DFT results

(110)-oriented orthorhombic Ag3Au2Sn surface (Fddd, #70)
functional: DFT-PBEsol
work function: 4.8 eV